r²SCAN predicts that Ga2AlInAs3Sb in Cm (+2% biaxial strain in the (100) plane) has a total energy per atom referenced to zero strain of 8.857 meV/atom and an average in-plane stress (tensile positive) of 2.677 GPa.